Calculated properties

[a mean-field microkinetic model on r²SCAN+rVV10//rev-vdW-DF2 (worse than guessing on published processes)] thermal ALD of rhodium on the (211) surface of Rh from (methylcyclopentadienyl)(1,3-cyclohexadiene)rhodium, then O₂, then H₂, doses: 10 Pa for 2 s then 100 Pa for 10 s then 100 Pa for 10 s, with 5 s purges, chd: 1,3-cyclohexadiene (remark: this model missed its lab check; every site acts as a step edge in the model; the precursor already loosens a ligand as it lands; the model has no sink for the precursor's carbon, so any that stays limits growth; the slab's lower magnetic state isn't used; the window has gaps): lowest temperature of the ALD window (scanned from 50 to 400 °C) = 125 °C
[a mean-field microkinetic model on rev-vdW-DF2 (worse than guessing on published processes)] thermal ALD of NiAl on Al/Ni-terminated NiAl(110) from Ni(iPr-amd)2, then AlI3, then H2, doses: 10 Pa for 2 s then 100 Pa for 10 s then 100 Pa for 10 s, with 5 s purges, iPr-amd: N,N'-diisopropylacetamidinate (remark: this model missed its lab check; the window may not be saturated; the precursor already loosens a ligand as it lands; the model has no sink for the precursor's carbon, so any that stays limits growth; rests on which adsorbates are assumed to crowd each other; the precursor may go on decomposing, so the real window may end far lower; the film may be impure; a dose's limit may be the assumed depth at some temperatures): lowest temperature of the ALD window (scanned from 50 to 400 °C) = 375 °C
[a mean-field microkinetic model on r²SCAN+rVV10//rev-vdW-DF2 (worse than guessing on published processes)] MoCl₄/SiH₄ thermal ALD of MoSi₂ on Mo/Si-terminated tetragonal MoSi₂(110), doses: 10 Pa for 2 s then 100 Pa for 10 s, with 5 s purges (remark: this model missed its lab check; a dose's limit may be the assumed depth at some temperatures): lowest temperature of the ALD window (scanned from 50 to 400 °C) = 275 °C
[a mean-field microkinetic model on rev-vdW-DF2 (worse than guessing on published processes)] thermal ALD of Mo on Mo(111) from Mo(PhEt)2, then O2, then H2, doses: 10 Pa for 2 s then 100 Pa for 10 s then 100 Pa for 10 s, with 5 s purges, PhEt: ethylbenzene (remark: this model missed its lab check; the precursor already loosens a ligand as it lands; the model has no sink for the precursor's carbon, so any that stays limits growth; saturation is unsure, as dense layers rebuild the surface; rests on which adsorbates are assumed to crowd each other; the precursor may go on decomposing, so the real window may end far lower; the film may be impure): lowest temperature of the ALD window (scanned from 50 to 400 °C) = 325 °C
[a mean-field microkinetic model on optB88-vdW//rev-vdW-DF2 (worse than guessing on published processes)] Ir(C₂H₄)₂(acac)/purge/HCOOH/purge cycle for thermal ALD of Ir on Ir(211), doses: 10 Pa for 2 s then 100 Pa for 10 s, with 5 s purges, acac: acetylacetonate (remark: this model missed its lab check; every site acts as a step edge in the model; the model has no sink for the precursor's carbon, so any that stays limits growth): lowest temperature of the ALD window (scanned from 50 to 400 °C) = 325 °C
[a mean-field microkinetic model on r²SCAN+rVV10//rev-vdW-DF2 (worse than guessing on published processes)] thermal cobaltocene/O₂ process depositing Co on Co(0001), doses: 10 Pa for 2 s then 100 Pa for 10 s, with 5 s purges (remark: this model missed its lab check; the growth of metal is probably false, as such processes give oxides; the model has no sink for the precursor's carbon, so any that stays limits growth): lowest temperature of the ALD window (scanned from 50 to 400 °C) = 375 °C